First-principles data

r2SCAN-L gives Ni4CuAgAl2 (Cmmm) a theoretical band-gap energy of 0.00 eV.